First-principles data

We ran r²SCAN on CaTaGe3 [P6_3/mmc] and found that its shortest Ge–Ge bond length is 2.52 Å, its Ta–Ge nearest-neighbor distance is 2.63 Å and its Ca–Ge nearest-neighbor distance is 3.17 Å.